Simulation summary

Calculations on the band of the O-H stretch of hydrogen-bonded OH bonded to Si (the 2nd highest in wavenumber of 3 such; one mode per cell) at the reacting site before the step O-H* + (O)2Hf(NEtMe)2* → (O)3Hf(NEtMe)* + HNEtMe (earlier: Hf(NEtMe)4 binds at O-H and loses NEtMe as HNEtMe, then the grafted group loses NEtMe as HNEtMe to another O-H) on amorphous SiO2 with 4.1 OH per nm² (1.5 nm² cell) with DFT-PBEsol (remark: not checked against measurements; one small patch, and a learned potential made the glass) yield an integrated IR absorption intensity per cell, polarised along the surface normal of 24 km/mol.

With DFT-PBEsol, we obtain for the band of the symmetric N-H stretch of hydrogen-bonded NH2 bonded to Ru and Si (one mode per cell) at the reacting site after the step Ru(dmbd)(CO)3 → Ru(dmbd)(CO)2* + CO (dmbd = 2,3-dimethylbutadiene) on β-Si3N4(0001) covered with NH2 (6.0 nm⁻²) and NH (6.0 nm⁻²) (1.5 nm² cell) (remark: not checked against measurements; the product may have lower forms) an integrated IR absorption intensity per cell, polarised along the surface normal of 24 km/mol.

Calculations on the band of the twist of CH2 bonded to C and N (one mode per cell) at the reacting site after the step Si-H* + Hf(NEtMe)4 → Si-NEtMe* + HfH(NEtMe)3 on H-passivated Si(100)-2×1 surface made up of H–Si–Si–H dimers (1.2 nm² cell) with r²SCAN+rVV10 (remark: not checked against measurements; the product may have lower forms) yield an integrated IR absorption intensity per cell, polarised along the surface normal of 0.5 km/mol.

With r²SCAN+rVV10, we obtain for the band of the wag of SiH2 bonded to two Si (mixed with the twist of SiH2 bonded to two Si; one mode per cell) at the reacting site after the step Si2H6(g) → Si2H5* + H* (at the two atoms of one dimer (bare Si and bare Si)) on bare Si0.75Ge0.25(001)-2×1 (2.4 nm² cell) (remark: not checked against measurements; the product may have lower forms) an integrated IR absorption intensity per cell, polarised along the surface normal of 1.4 km/mol.

With r²SCAN+rVV10, we obtain for the band of the C-H stretch of CH bonded to two C, Ir and Pt (2 modes per cell) at the reacting site after the step Pt(MeCp)Me3 → C9H15Pt* + H* (Pt(MeCp)Me3 dissociates at a C-H bond of the ring's methyl) on bare Ir(111) (1.0 nm² cell) (remark: not checked against measurements; the product may have lower forms) an integrated IR absorption intensity per cell, polarised along the surface normal of 0.4 km/mol.

With DFT-PBEsol, we obtain for the band of the skeletal bend at C bonded to O, two Ru and W (the 2nd highest in wavenumber of 3 such; one mode per cell) at the reacting site before the step W(CO)5* → W(CO)4* + CO* (earlier: W(CO)6 dissociates at its bond to CO) on clean Ru(0001) surface (1.0 nm² cell) (remark: not checked against measurements) an integrated IR absorption intensity per cell, polarised along the surface normal of 0.7 km/mol.

Calculations on the band of the C-C stretch of CH bonded to two C and Ru (the lower in wavenumber of 2 such; one mode per cell) at the reacting site after the step RuCp2 → Ru(C5H5)* + C5H5* on bare Rh(111) (1.0 nm² cell) with DFT-PBEsol (remark: not checked against measurements; the product may have lower forms) yield an integrated IR absorption intensity per cell, polarised along the surface normal of 5.4 km/mol.

With r²SCAN+rVV10, we obtain for the band of the bend of OH bonded to Hf and two La (the 3rd highest in wavenumber of 4 such; one mode per cell) at the reacting site after the step O-HfCl3* + H2O → O-HfCl2(OH)* + HCl (earlier: HfCl4 binds at O-H and loses Cl as HCl) on hydroxylated hexagonal La2O3(0001), with 10.0 OH per nm² (1.2 nm² cell) (remark: not checked against measurements; one of several forms of this termination; the product may have lower forms; less sure, as it couples to atoms that were held) an integrated IR absorption intensity per cell, polarised along the surface normal of 23 km/mol.

With DFT-PBEsol, we obtain for the band of the torsion of OH bonded to Ga (one mode per cell) at the reacting site before the step O-H* + AlMe3 → O-AlMe2* + CH4 on amorphous InGaZnO4 surface model (OH coverage = 6.9 nm⁻²) (1.2 nm² cell) (remark: not checked against measurements; one small patch, and a learned potential made the glass) an integrated IR absorption intensity per cell, polarised along the surface normal of 0.2 km/mol.

Calculations on the band of the rock of CH3 bonded to C (mixed with the skeletal bend at CH bonded to two C and N; the 7th highest in wavenumber of 8 such; one mode per cell) at the reacting site after the step SiH3(NiPr2) → SiH3* + NiPr2* on clean Mo(110) surface (1.1 nm² cell) with rev-vdW-DF2 (remark: not checked against measurements; the product may have lower forms) yield an integrated IR absorption intensity per cell, polarised along the surface normal of 0.9 km/mol.

Calculations on the band of the bend of OH bonded to Hf (one mode per cell) at the reacting site before the step O-H* + Si2Cl6 → O-Si(SiCl3)Cl2* + HCl (SiCl3 = trichlorosilyl) on hydroxyl-terminated monoclinic HfO2(-111) with 2.3 terminal and 2.3 bridged OH per nm² (1.3 nm² cell) with DFT-PBEsol (remark: not checked against measurements; rough, from few k-points) yield an in-plane IR intensity per cell (x + y) of 74 km/mol.

Calculations on the band of the bend of OH bonded to two Al (the highest in wavenumber of 4 such; one mode per cell) at the reacting site before the step Ru(chd)(CO)3 → Ru(chd)(CO)2* + CO (chd = 1,3-cyclohexadiene) on surface-hydroxylated α-Al2O3(0001) with bridge-bonded OH at an areal density of 15.3 nm⁻² (1.4 nm² cell) with DFT-PBEsol (remark: not checked against measurements) yield an integrated IR absorption intensity per cell, polarised along the surface normal of 16 km/mol.

Calculations on the band of the symmetric C-H stretch of CH3 bonded to N (one mode per cell) at the reacting site after the step SiMe3(NMe2) → SiMe3* + NMe2* on clean Al(111) surface (1.1 nm² cell) with r²SCAN+rVV10 (remark: not checked against measurements; the product may have lower forms) yield an integrated IR absorption intensity per cell, polarised along the surface normal of 0.0 km/mol.

With DFT-PBEsol, we obtain for the band of the rock of BH2 bonded to two Ge (mixed with the bend of GeH bonded to B and two Ge; one mode per cell) at the reacting site after the step BH3(g) → BH2* + H* (at the two atoms of one dimer (bare Ge and bare Ge)) on clean Ge(001)-2×1 (2.6 nm² cell) (remark: not checked against measurements; other bonds also changed, which the equation doesn't show; the product may have lower forms) an integrated IR absorption intensity per cell, polarised along the surface normal of 0.0 km/mol.

Calculations on the band of the Al-N stretch of NH2 bonded to Al and Hf (2 modes per cell) at the reacting site after the step N-H* + N-Hf(NH2)3* → (N)2Hf(NH2)2* + NH3 (earlier: HfCl4 binds at N-H and loses Cl as HCl, then NH3 replaces the grafted group's Cl with NH2, releasing HCl (three times)) on AlN(10-10), with one NH2 on each top Al and one H on each top N (0.9 nm² cell) with DFT-PBEsol (remark: not checked against measurements; the product may have lower forms; rough, from few k-points) yield an in-plane IR intensity per cell (x + y) of 320 km/mol.

Calculations on the band of the bend of CH bonded to two C and W (mixed with the C-C stretch of CH bonded to two C and W; the 4th highest in wavenumber of 7 such; 2 modes per cell) at the reacting site after the step aniline → NHPh* + H* (aniline dissociates at a bond to H) on clean W(110) surface (1.1 nm² cell) with r²SCAN+rVV10 (remark: not checked against measurements; the product may have lower forms) yield an integrated IR absorption intensity per cell, polarised along the surface normal of 0.5 km/mol.